Simulation summary

compound & symmetry & system & method & remark & result \\
\hline
CuInP2S6-type monolayer of CuBiP2Se6 in its polar form & - & the polar form is taken with its dipole pointing up, doped by two symmetric gates, carriers at 300 K, atoms held fixed & DFT (LDA) & not checked against measurements; rough if the carriers fill a light pocket & Fermi level minus the valence band maximum with 10×10¹³ holes per cm² -32 meV; Fermi level minus the valence band maximum with 3×10¹³ holes per cm² 18 meV; Fermi level minus the valence band maximum with 1×10¹³ holes per cm² 51 meV; Fermi level minus the conduction band minimum with 1×10¹³ electrons per cm² 156 meV; Fermi level minus the conduction band minimum with 3×10¹³ electrons per cm² 307 meV \\
ZrHfO$_{4}$ & #7 & Ga$_{\mathrm{Hf}}$-Ga$_{\mathrm{Hf}}$ complex, polar orthorhombic phase, Hf and Zr in alternate (001) planes, charge -1, spin 1/2, about C1 symmetry, nucleus: Ga with 4 O at 1.90 to 1.97 Å, part of the defect, 2.7 Å from the atom with the most spin & hybrid DFT (HSE06) & this charge is never the stable one & quadrupole coupling eQVzz/h of ⁶⁹Ga 23.5 MHz; field-gradient asymmetry η 0.24; net spin on the atom (in its Voronoi cell) -0.001 electrons; net s spin on the atom (in its PAW sphere) -0.001 electrons; net p spin on the atom (in its PAW sphere) -0.002 electrons \\
unmodified ZrO$_{2}$($\bar{1}$11) in the monoclinic phase & - & ordered monolayer of the amine C10H6F17N (R-NH2 → RNH2*, R = 1H,1H,2H,2H-perfluorodecyl), 2.25 molecules per nm², 1 per cell & rev-vdW-DF2 & this kind of calculation missed its lab check & monolayer thickness (from the uncoated surface's top atom to the molecules', not counting H) 8.9 Å \\
VN & #187 & migration of the molybdenum interstitial & DFT (r2SCAN) & not checked against measurements; a lower path may be missing & migration barrier (within the (001) plane) 2.43 eV; upper bound on the migration barrier (in all three dimensions) 3.18 eV; solution energy at the highest saddle (against bulk Mo) 13.15 eV; migration barrier as a true interstitial, never resting on a host atom's site 1.58 eV \\